Calculations on SiWO5 (Pm) with DFT-PBE (remark: doubtful) yield a hole mass (harmonic mean over directions) of 3.415 m_e. With DFT-PBE, we obtain for ordered In₀.₂₅Ga₀.₇₅N (P3m1) a hole mass (harmonic mean over directions) of 0.340 m_e. Calculations on HfMoO₅ (Pmn2₁) with DFT-PBEsol (remark: doubtful) yield a hole mass (harmonic mean over directions) of 3.734 m_e. Calculations on Li₂ZrWO₆ (P4/m) with DFT-PBEsol (remark: doubtful) yield a hole mass (harmonic mean over directions) of 0.565 m_e. With TASK, we obtain for Ag2LiScCl6 (Fm-3m) (at 3 GPa) a hole mass (harmonic mean over directions) of 1.272 m_e. With PBE+U, we obtain for Cs₂LiVO₄ (Cmc2₁) (-1% biaxial strain in the (001) plane) (remark: doubtful) a hole mass (harmonic mean over directions) of 4.059 m_e. Calculations on TaSb₂BiO₁₀ (Amm2) with DFT-PBE (remark: doubtful) yield a hole mass (harmonic mean over directions) of 3.190 m_e. With DFT-PBEsol, we obtain for Al₃V₃N₈ (Pm) (+1% biaxial strain in the (100) plane) a hole mass (harmonic mean over directions) of 2.157 m_e, an energy relative to the unstrained cell of 1.955 meV/atom and a mean in-plane stress, positive in tension of 2.654 GPa.